{"compound": "Mg8Au2Cu4AlGa", "space_group": "P2/m", "method": "HSE06 hybrid DFT", "remark": "doubtful: the cell and its end members may not have kept one structure", "excess enthalpy over a mechanical mixture of R-3m Mg4AuCu2Ga and R-3m Mg4AuCu2Al [meV/atom]": -0.389}